O_i in a-Ga-Zn-O (Ga:Zn = 5:1), at a site where it rests at charge 0 as a peroxide ion, with O bonded to Ga at 1.94 Å, Ga at 2.27 Å, and O bonded to Ga at 1.92 Å, Zn at 2.25 Å, Ga at 2.32 Å by r²SCAN (remark: a learned potential made the glass; not checked against measurements, and a related check on crystals missed; the RPA puts such levels lower in energy; one site in one model) -> charge-state transition level (0/−2) under the CBM 1.59 eV
an interstitial O2 molecule in amorphous In-Ga-Zn oxide (In:Ga:Zn = 3:2:1), at a site beside a void where it rests at charge 0 as a triplet O2 molecule, with O bonded to no metal, and O bonded to no metal by r²SCAN (remark: a learned potential made the glass; not checked against measurements, and a related check on crystals missed; one site in one model) -> charge-state transition level (0/−2) under the CBM 0.10 eV, charge-state transition level (0/−1) under the CBM 0.38 eV, charge-state transition level (−1/−2) under the CBM -0.18 eV
an interstitial O2 molecule in amorphous In-Ga oxide (In:Ga = 1:1), at a site beside a void where it rests at charge 0 as a triplet O2 molecule, with O bonded to no metal, and O bonded to no metal by HSE (remark: a learned potential made the glass; not checked against measurements, and a related check on crystals missed; one site in one model) -> charge-state transition level (0/−2) under the CBM 0.43 eV, charge-state transition level (0/−1) under the CBM 0.50 eV, charge-state transition level (−1/−2) under the CBM 0.36 eV
V_O in a-In-Zn-O (In:Zn = 1:5), N = 150 atoms, sample 3 by HISS (remark: a learned potential made the glass; not checked against measurements; corrected for the glass's own relaxation) -> (+2/0) charge transition level below the conduction band minimum, between the most stable site of each charge state -0.12 eV
O_i in a-In-Ga-O (In:Ga = 1:2), where the defect of charge 0 is a peroxide species, each O coordinated to Ga and In, the first at 1.95 and 2.36 Å, the second at 1.91 and 2.17 Å, respectively by HSE06 (relaxed in HSE06) (remark: a learned potential made the glass; not checked against measurements, and a related check on crystals missed; the RPA puts such levels lower in energy; one site in one model; includes a lasting rearrangement of the glass) -> charge-state transition level (0/−2) under the CBM 1.38 eV
a-InGaZnO₄ with interstitial O, at a site where it rests at charge 0 as a peroxide ion, with O bonded to Ga at 1.99 Å, Zn at 2.06 Å, In at 2.30 Å, and O bonded to Zn at 1.99 Å, Zn at 2.20 Å by HSE (remark: a learned potential made the glass; not checked against measurements, and a related check on crystals missed; a single hole may be bound too weakly; one site in one model) -> charge-state transition level (0/−1) under the CBM 1.05 eV, charge-state transition level (−1/−2) under the CBM 1.58 eV, charge-state transition level (0/−1) referenced to the VBM 1.34 eV, charge-state transition level (−1/−2) referenced to the VBM 0.80 eV
a-Ga₂O₃ with interstitial O, peroxo species when q = 0, r(O–Ga) = 1.88, 2.08 Å and, for the partner atom, r(O′–Ga) = 1.88, 2.01 Å by HISS (remark: a learned potential made the glass; not checked against measurements, and a related check on crystals missed; a single hole may be bound too weakly; one site in one model; a lower form of another sort isn't counted) -> charge-state transition level (0/−1) under the CBM 1.91 eV, charge-state transition level (−1/−2) under the CBM 2.82 eV, charge-state transition level (0/−1) referenced to the VBM 2.81 eV, charge-state transition level (−1/−2) referenced to the VBM 1.89 eV
one Cl atom replacing one O atom in amorphous In-Zn oxide (In:Zn atomic ratio 1:1), site average by HISS (remark: a learned potential made the glass; not checked against measurements; some sites trap no further electrons; some of its traps are shallow in r2SCAN, and may ionise in a larger cell) -> charge-state transition level (+1/−1) under the CBM -0.82 eV
F on O's site in amorphous In-Ga oxide (In:Ga = 2:1), at an O site originally bonded to Ga at 1.87 Å, Ga at 1.92 Å, In at 2.24 Å by r²SCAN (remark: a learned potential made the glass; not checked against measurements; one site in one model; may include the glass's own relaxation; in a larger cell the conduction band may take its electrons; includes a lasting rearrangement of the glass) -> charge-state transition level (+1/−1) under the CBM -0.94 eV
self-trapped holes (a peroxide at charge +2) in amorphous Ga-Zn oxide (Ga:Zn = 2:1), on atoms within a few Å of an O site at the top of the valence band, originally bonded to Ga at 1.86 Å, Zn at 1.88 Å, Zn at 2.00 Å by HISS (remark: a learned potential made the glass; not checked against measurements, and a related check on crystals missed; a single hole may be bound too weakly; one site in one model; includes a lasting rearrangement of the glass; a lower form of another sort isn't counted) -> charge-state transition level (+2/+1) under the CBM 2.67 eV, charge-state transition level (+1/0) under the CBM 2.95 eV, charge-state transition level (+2/+1) referenced to the VBM 1.12 eV, charge-state transition level (+1/0) referenced to the VBM 0.84 eV
fluorine incorporated in place of oxygen in an amorphous oxide of In, Ga and Zn in the atomic ratio 4:1:1, O site with Zn–O = 1.96 Å and In–O = 2.09, 2.14, 2.20 Å before defect formation by r²SCAN (remark: a learned potential made the glass; not checked against measurements; one site in one model; in a larger cell the conduction band may take its electrons) -> charge-state transition level (+1/−1) under the CBM -1.54 eV
nitrogen incorporated in place of oxygen in an amorphous oxide of In, Ga and Zn in the atomic ratio 1:1:2, at an O position whose bonds measured 1.80 and 1.88 Å to Ga and 1.96 Å to Zn before the defect was introduced by HSE (remark: a learned potential made the glass; not checked against measurements, and a related check on crystals missed; a single hole may be bound too weakly; one site in one model) -> charge-state transition level (+1/0) under the CBM 1.44 eV, charge-state transition level (0/−1) under the CBM 0.91 eV, charge-state transition level (+1/0) referenced to the VBM 1.12 eV, charge-state transition level (0/−1) referenced to the VBM 1.65 eV